Computed values

Formula & System & Theory & Remark & Ru 3d5/2 core-electron binding energy (CEBE) from EF on a scale anchored to one measured line [eV] & Ru 3d5/2 binding energy shift relative to the substrate peak [eV] \\
\hline
Ru(0001) fully covered with fcc-site H & surface Ru atom (bonded to 3 H and 9 Ru, and to C of the adsorbate; level with the adsorbate-free surface's top heavy atom) beside reacted C2H2 (turned into C2H3 (with H from the slab, on Ru)), θ = 0.99 nm⁻² & RPBE ΔSCF on r2SCAN+rVV10 geometries & other products may be lower & 279.91 & -0.09 \\